Zn3SeTe2 (No. 25) was studied in r²SCAN, where its E_form equals -0.64 eV/atom.

Within HSE, Ca2Cu2NAs (No. 187) is found to have an E_form of -0.40 eV/atom.

MgZrRuRh (No. 99) was studied in GGA-PBEsol, where its E_form equals -0.52 eV/atom.

CaNi2Sn2O7 (No. 139) was studied in r²SCAN (remark: not the ground state), where its E_form equals -1.74 eV/atom.

Within r2SCAN+rVV10+SOC, HfZr4S10 (C2/m) (remark: doubtful: it includes the strain energy of another functional's geometry) is found to have an E_form of -1.88 eV/atom.

Within GGA-PBEsol, BeCu2GeSe2S2 (C2) is found to have an E_form of -0.44 eV/atom.

Within HSE, Mo2STe3 (P-3m1) (remark: doubtful: it includes the strain energy of another functional's geometry) is found to have an E_form of -0.42 eV/atom.

Sc2CuRh3Si4 (No. 21) was studied in GGA-PBEsol, where its E_form equals -0.93 eV/atom.

Ga2Al5As4Sb3 (R3m) was studied in DFT-LDA, where its E_form equals -0.31 eV/atom.

RuPdP (No. 216) was studied in SevenNet-l3i5 (machine-learned potential), where its E_form equals -0.38 eV/atom.

Within PET-OMat-S (machine-learned potential), InGa4AlNAs5 (No. 8) is found to have an E_form of -0.27 eV/atom.

Within r²SCAN, RbGaTe2 (No. 140) is found to have an E_form of -0.85 eV/atom.

CdAlSbTe (No. 160) was studied in PET-OMAD-S (machine-learned potential), where its E_form equals -0.24 eV/atom.

Within GGA-PBEsol, ZrCu6Al (No. 123) is found to have an E_form of -0.06 eV/atom.

Within PET-OMat-S (machine-learned potential), LaAgGa2Al (I-4m2) is found to have an E_form of -0.51 eV/atom.

NiTeSe (No. 31) was studied in DFT-LDA, where its E_form equals -0.27 eV/atom.